Computed values

[ωB97X-D3(BJ)] metathesis reaction HfH2(CH3O)2 + AlH3 → HfH3(CH3O) + AlH2(CH3O) in the gas phase: distance between the Hf and O atoms of the reacting bond in the first reactant = 1.91 Å, Mayer bond order in reactant 1 of the Hf–O bond involved in the reaction = 1.07, Hirshfeld stockholder charge of the first reactant's hafnium atom = 0.74 e, separation between the Al and H atoms of the second reactant's reacting bond = 1.59 Å, MBO of the reacting Al–H bond in reactant 2 = 0.95, Hirshfeld charge on Al in the second reactant = 0.49 e